Simulation summary

According to rev-vdW-DF2, Sb replacing Zr in SeTe₃WZr in P3m1 (1-in-4 replacement) has an energy of substitution of 3.42 eV.
According to PBE, a free-standing 2D crystal of ordered GeS₀.₅Se₀.₅ (biaxially strained in-plane by -1.2%) has an a-axis lattice constant of 3.796 angstrom, a b of 4.293 angstrom and a height difference Δz between the highest and lowest atoms of 2.510 angstrom.